Calculated properties

Q: What does r2SCAN on HSE06 geometries give for the aluminum-magnesium pair (Al_C–Mg_C) in C (carbon) [Fd-3m] (charge +1, spin 1, about C3v symmetry, nucleus: Mg with 6 C at 1.99 to 2.25 Å and 1 Al at 2.12 Å, part of the defect, 1.99 Å from the atom with the most spin) (remark: the isotropic part lacks core polarization)?
A: The isotropic HFCC of magnesium-25 is 10.3 MHz and the b(²⁵Mg) = (A∥ − a)/2 is 1.57 MHz.

Task: estimate the r2SCAN on HSE06 geometries result for C on O's site next to Mg on Hf's site in HfO2 [Pca21] (charge +1, spin 1/2, on the O site with 3 Hf at a mean 2.10 Å, about C1 symmetry, nucleus: Mg with 6 O at 1.96 to 2.34 Å and 1 C at 2.22 Å, part of the defect, 2.22 Å from the atom with the most spin) (remark: the electron may be partly the host's own; the isotropic part lacks core polarization).
Answer: isotropic HFCC of magnesium-25 0.51 MHz and b(²⁵Mg) = (A∥ − a)/2 -0.76 MHz